DFT results

HSE06 hybrid DFT predicts that AuTlSb (Pna21) has a computed band-gap energy of 0.00 eV.

HSE06 hybrid DFT predicts that Cu2AsPO7 (Cm) has a computed band-gap energy of 4.18 eV.

HSE06 hybrid DFT gives Cu6Fe2SnS8 (P-4m2) a computed band-gap energy of 1.04 eV.

r2SCAN meta-GGA gives Co3Sn2Se2 (R-3m) a computed band-gap energy of 0.00 eV.

HSE06 hybrid DFT predicts that La3O2Se2 (C2/m) has a computed band-gap energy of 0.00 eV.

GW (G0W0@r²SCAN) gives MgHgS2 (R3m) a computed band-gap energy of 1.93 eV.

HSE06 hybrid DFT gives Cs2Li3AlO4 (Ibam) a computed band-gap energy of 5.70 eV.

HSE06 hybrid DFT gives K2CeS3 (C2/m) a computed band-gap energy of 2.43 eV.

HSE06 hybrid DFT predicts that Cs2PbBe2Se4 (C2/m) has a computed band-gap energy of 1.78 eV.

HSE06 hybrid DFT gives Cs2CaBr4 (I4/mmm) a computed band-gap energy of 5.61 eV.

HSE06 hybrid DFT predicts that MgNb2Co3Bi3 (Cc) has a computed band-gap energy of 1.35 eV.

r²SCAN+rVV10 gives Rb2AuI6 (P-1) a computed band-gap energy of 0.00 eV.